Simulation summary

Formula  System  Theory  Remark  Result
3 ML film of MoSe2 with layer sequence (AbA)(BcB)(CaC)  stacking written from the bottom layer up, anion sites capitalized, field-effect doping with two symmetric gates, 300 K electronic temperature, no relaxation upon doping  rev-vdW-DF2  not checked against measurements; rough if the carriers fill a light pocket  Fermi energy minus valence-band-edge energy at a sheet hole density of 3×10¹³ cm⁻² -63 meV; Fermi energy minus valence-band-edge energy at a sheet hole density of 1×10¹³ cm⁻² -7 meV; Fermi energy minus valence-band-edge energy at a sheet hole density of 0.3×10¹³ cm⁻² 33 meV; Fermi energy measured from the conduction band edge at a sheet electron density of 0.3×10¹³ cm⁻² -70 meV; Fermi energy measured from the conduction band edge at a sheet electron density of 1×10¹³ cm⁻² -36 meV; Fermi energy measured from the conduction band edge at a sheet electron density of 3×10¹³ cm⁻² -2 meV
gaseous RuI2(CO)3  name: tricarbonyldiiodoruthenium  ωB97M-V//ωB97X-D3(BJ)  -  I 5p weight in the hole orbital created by vertical ionization 78 %; Ru 4d weight in the hole orbital created by vertical ionization 20 %; rms radius of the orbital vacated by ionization without geometry relaxation 2.7 Å
the gas-phase reaction Hf(MeCp)2(CH3)2 + Si(OH)2(OSiH3)2 → Hf(OSi(OH)(OSiH3)2)(MeCp)(CH3)2 + MeCpH  second reactant: a molecular model of a geminal silanol; surface modeled: silica; MeCpH: 1-methylcyclopentadiene  r2SCAN-D4//ωB97X-D3(BJ)  not checked against measurements  ΔH of reaction at 298 K -24.0 kJ/mol
CH2CH* → C2H2* + H* on Ni(111)  -  r2SCAN+rVV10//rev-vdW-DF2  not checked against measurements  reaction energy for separately adsorbed reactants and products -0.66 eV
(111) superlattice composed of the perovskites SrTiO3 and SrSnO3  1/1 cation-layer stacking, stress-free  HSE06 on r2SCAN+rVV10 geometries  not checked against measurements  relative energy ΔE referenced to 0.5 perovskite SrTiO3 and 0.5 perovskite SrSnO3 42.7 meV per formula unit
N in place of one Cu atom 3.6 Å below the Cu(100) surface  N relaxes off the site  BEEF-vdW on rescaled rev-vdW-DF2 geometries  the same calculation in rev-vdW-DF2 missed its lab check on pure metals  N-on-Cu defect formation energy E_f (chemical potentials: gas-phase NH3 − 3/2 H2 for N, elemental solid for Cu) 3.58 eV; segregation energy ΔE_seg referenced to a like site 5.4 Å beneath the surface (negative values favour this site) 0.00 eV
OH adsorbed on β-Si3N4(0001) with 6.0 OH and 6.0 NH per nm²  coverage 0.67 per nm², intact  r2SCAN+rVV10  a self-trapped state could be lower; the gap nearly closes, so it's sensitive to the cell and method; the surface is metastable, as it has a lower form; at best metastable, as a reacted form is lower in r2SCAN+rVV10  Bader charge on the adsorbate (net, positive for electron loss) -0.68 e; VL shift upon adsorption 0.16 eV; magnitude of the net Hirshfeld spin moment on the adsorbate 0.00 μB
a-Al2O3 slab with 7.2 surface OH per nm²  reaction O-H* + MoO2Cl2 → O-MoO2Cl* + HCl at a full inhibitor layer of butyltrihydroxysilane (bound by Si(nBu)(OH)3 + OH* → SiC4H11O3* + H2O; 3.6 per nm²), less one molecule per cell,, lateral cell area 1.11 nm², under 10 Pa of gas  transition-state theory on HSE06-D3(BJ)//r2SCAN+rVV10  not checked against measurements; an unconfirmed saddle; one patch of a glass that a learned potential made; the separated products may be too high; the slab has a lower form; with estimated vibrations  log10 of the net rate per site in s⁻¹ at 250 °C, ignoring competing reactions 4.2; log10 of the net rate per site in s⁻¹ at 400 °C, ignoring competing reactions 4.1; log10 of the net rate per site in s⁻¹ at 550 °C, ignoring competing reactions 4.0
beta-gallia  W_Ga defect, charge +2, spin 1/2, on the Ga site with 6 O at a mean 2.00 Å, about Cs symmetry, nucleus: Ga with 4 O at 1.81 to 1.93 Å, 3.4 Å from the atom with the most spin  DD-PBE0 on HSE06 geometries  the isotropic part lacks core polarization  isotropic hyperfine parameter a(⁶⁹Ga) 4.94 MHz; b(⁶⁹Ga) (axial hf term, A∥ = a + 2b) 0.42 MHz
perovskite-type SrTiO3 in which lanthanum replaces 1 of the strontium atoms and aluminum replaces 1 of the titanium atoms in 4 formula units  lowest arrangement found, (111) film at 0% biaxial strain, space group P1, pseudocubic axes a ≤ b ≤ c, single domain at 0 K and fixed strain  LDA  the same calculation in r2SCAN+rVV10 missed its lab check; functionals disagree on how polar it is; for one orientation of the dopants; the cell is polar, so this may be a frozen ferroelectric's response; r2SCAN+rVV10 missed a lab check of how strain shifts anatase's soft mode; omits the quantum motion that keeps real SrTiO3 non-polar  polarisation response to a 1 MV/cm field normal to the film, in the more polarisable sense 9.14 μC/cm2; energy-storage density W at 1 MV/cm normal to the film in the softer sense 4.48 J/cm³
InGaZnO4 in the amorphous state  O atom (bonded to 2 In, 1 Ga and 1 Zn; 2.31 Å from the defect) at interstitial H (charge +1; as a hydroxyl; nearest metals Zn at 2.4 Å, Ga at 2.5 Å, In at 2.8 Å, In at 2.9 Å and Zn at 2.9 Å)  r2SCAN  not checked against measurements; a learned potential made the glass; includes a lasting rearrangement of the glass; without the cell's charged background, about 0.2 eV higher per unit of positive charge; with the core hole its sign may differ  initial-state oxygen 1s core-electron binding energy minus its mean value in the film without defects 0.22 eV; O 1s binding energy shift without final-state effects, relative to the same atom in the absence of the defect 0.03 eV
first transition state in the aqueous cleavage of the Si-O bond of SiF3-OH by OH⁻  3 further explicit waters, etchant at 1 mol/L, associative path; at this point: Si-O forms and 2 H transfers  B3LYP-D4/C-PCM  -  interatomic distance r(Si-O) for the bond to the departing group 1.599 Å; magnitude of the imaginary wavenumber 835 cm⁻¹; Si-O distance (forming bond) 2.022 Å; angle between the forming bond and the leaving-group bond 90 °
hexagonal ZnO (P63mc) with Be substituting for 6.25% of the Zn atoms (2.6×10²¹ cm⁻³)  periodic neutral impurities, r2SCAN lattice of the undoped host, spin-orbit coupling neglected  r2SCAN  not checked against measurements  number of itinerant carriers in the host bands per dopant 0.00
transition state of the gas-phase reaction CoCp(CO)2 + Si(NH2)4 → Co(NH2)(CO)2 + Si(NH2)3(cyclo[CHCHCHCHCH])  singlet path; second reactant: a molecular model of an amino group; surface modeled: silicon nitride  ωB97X-D3(BJ)  another of the model's groups binds in the highest saddle, which may lie too low  magnitude of the imaginary wavenumber 160 cm⁻¹; d(Co–N) of the additional bond between the reactants 2.00 Å; Mayer bond order of the additional Co–N bond between the two reactants 0.57; Hirshfeld charge of the first reactant fragment -0.28 e
reaction Co(acac)3* + H* → Co(acac)2* + Hacac* on Si-terminated CoSi2(111)  Hacac: acetylacetone (enol), acac: acetylacetonate  harmonic transition-state theory on RPBE//rev-vdW-DF2  the path may rise further; only an estimate, as no saddle converged  log10 of the forward rate constant in s⁻¹ at 200 °C, per site at unit coverages 10.3; log10 of the forward rate constant in s⁻¹ at 300 °C, per site at unit coverages 11.1; log10 of the forward rate constant in s⁻¹ at 400 °C, per site at unit coverages 11.5; base-10 logarithm of the per-site reverse rate constant in s⁻¹ at 300 °C and unit coverages 12.7
initially clean NiSi(010) (Pnma setting, b the shortest axis) after adsorption of 14.2 F/nm²  surface area of 1.13 nm² per cell  RPBE//r2SCAN+rVV10  a rebuilt layer, which a real surface needn't reach; the starting surface has a lower form  φ 6.05 eV; change in surface work function compared with the surface before modification 1.50 eV
gas-phase dissociative ionization e⁻ + SiH2F(NsBu2) → SiH2F⁺ + NsBu2 + 2 e⁻  -  ωB97M-V//ωB97X-D3(BJ)  not checked against measurements  minimum energy thermochemically required for the reaction at 0 K 12.17 eV
a shorted capacitor of tetragonal (P4mm) BaTiO3 (001) between Al(001) electrodes  17 cation planes thick, ending in TiO2, fcc Al strained to fit the film, abrupt single-domain model, planes counted from the interface that the polarization points away from  r2SCAN+rVV10  not checked against measurements  mean Bader charge per cation in cation plane 1 2.02 e; mean Bader charge per cation in cation plane 2 1.56 e; mean Bader charge per cation in cation plane 3 2.26 e; mean Bader charge per cation in cation plane 4 1.56 e; mean Bader charge per cation in cation plane 5 2.28 e; mean Bader charge per cation in cation plane 6 1.56 e
gas-phase dissociative attachment (e + Si3H8 → SiH3⁻ + Si2H5)  -  ωB97M-V//ωB97X-D3(BJ)  not checked against measurements  minimum energy thermochemically required for the reaction at 0 K 1.78 eV
β-ZrF4(100)  reaction Zr* + F* + HCOOH(g) → Zr(HCOO)* + HF(g) at a top Zr atom (originally bonded to 6 F), 1.54 nm² cell  ωB97M-V//r2SCAN+rVV10  not checked against measurements  reaction energy ΔE for taking up the ligand -0.54 eV
polar orthorhombic Hf0.25Zr0.75O2 (space group 29) with cation-site Gd at 12.5% and compensating O vacancies on 3.12% of the O sublattice  zero stress, single Zr21Hf7Gd4O62 SQS, single domain, axis 1 ∥ long axis, axis 3 ∥ P (fluorite reference)  r2SCAN+rVV10  not checked against measurements; the polar phase is strongly distorted; a more distorted form of the stress-free polar phase is lower; linear only in small strains; functionals disagree widely  33 component of the piezoelectric stress tensor e -1.14 C m⁻²
gas-phase reaction Ge(iPr-amd)2 + H2O → Ge(OH)(iPr-amd) + HiPr-amd  iPr-amd: N,N'-diisopropylacetamidinato  PBE0-D3(BJ)  not checked against measurements  enthalpy change of the reaction at 298 K -17.1 kJ/mol; entropy change of the reaction at 298 K and 1 bar 82 J/(mol K)
SiOCH, modeled as methylated amorphous SiO2 with 2.8 Si-CH3 and 1.4 OH per nm²  reaction O-H* + PH3 → O-PH2* + H2, lateral cell area 1.45 nm², under 10 Pa of gas  transition-state theory on ωB97M-V//r2SCAN+rVV10  r2SCAN+rVV10 missed its lab check on sticking probabilities; one patch of a glass that a learned potential made; the slab may have a lower form  Arrhenius activation energy for reaction from the adsorbed state (250 °C) 3.06 eV; log10 of the first-order rate constant for reaction of the adsorbed species, in s⁻¹, at 250 °C -18.3; log kb (base 10, backward reaction, s⁻¹) at 250 °C -15.6; log10 of the reaction probability at 250 °C -29.8
twin boundary on the (11-25) plane of WC-structure WC  -  PBEsol  not checked against measurements  interfacial work of separation 5.74 J/m²